AuLiCl₂ in #166 by r2SCAN meta-GGA (remark: doubtful) -> hole mass (harmonic mean over directions) 0.972 m_e
Rh4Au2Ni5 in P-1 by rVV10 -> calculated band gap 0.00 eV
SnInCsF₆ in #149 by r2SCAN meta-GGA -> volume 22.9 Å³/atom
Ti₂MoS₄Se₂ in #164 by MS1 (remark: doubtful) -> density of states within about 0.2 eV of the Fermi level 0.315 states/eV per atom
GeTiO3 in P4mm, at 12 GPa by HSE06 hybrid DFT -> volume 11.1 Å³/atom
Ta₂HfGe₂ in #127, uniaxial strain ε = -1% along [110] by HSE06 hybrid DFT -> density of states within about 0.2 eV of the Fermi level 0.173 states/eV per atom
ZnCa₂Sb₂ in #12 by SG4 -> volume 26.2 Å³/atom
CrNb₃ in #194 by SevenNet-l3i5 (machine-learned potential) -> shear modulus (Hill average) 39.51 GPa, Young's modulus (Hill average) 111.3 GPa, Poisson's ratio (Hill average) 0.408, longitudinal speed of sound in a polycrystal 5.623 km/s, transverse speed of sound in a polycrystal 2.215 km/s, elastic Debye temperature 290.4 K
GaAgSe₂ in #84 by r2SCAN meta-GGA -> onset of strong absorption (10 per μm) 3.299 eV, reflectance at 589 nm 17.83 %, refractive index at 589 nm 2.462, extinction coefficient at 589 nm 0.000, refractive index at 193 nm 1.997, extinction coefficient at 193 nm 1.880; vs measured: GaAgSe2 (chalcopyrite, I-42d): refractive index 2.57
Rh₂Co₄Ir in #160 by MACE-MPA-0 (machine-learned potential) -> volume 12.7 Å³/atom
SnSr₂Br₈ in #12 by HLE17 -> median energy of the optical transitions 7.459 eV
Zr₃HfSb₂P₂ in #156, -1.5% biaxial strain parallel to (101̄0), zero out-of-plane strain by GGA-PBEsol -> density of states within about 0.2 eV of the Fermi level 0.224 states/eV per atom, energy relative to the unstrained cell 8.753 meV/atom, mean in-plane stress, positive in tension -4.770 GPa